{"formula": "Mn3Fe2Ni2", "sg": "#44", "case": "P = 15 GPa", "xc": "MEAM (force field)", "mean atomic volume [Å3/atom]": 11}
{"formula": "Co4CuSe8", "sg": "#216", "case": "(111) biaxial strain, ε = -1%", "xc": "r2SCAN", "mean atomic volume [Å3/atom]": 18}